Compound; Symmetry; Method; O 2p electron count per atom (filled states); Oxygen 2p band centre (filled states only, valence band top at zero) [eV]
Co3(PO4)2·H2O; P2_1/c; r2SCAN+U; 5.1; -3.93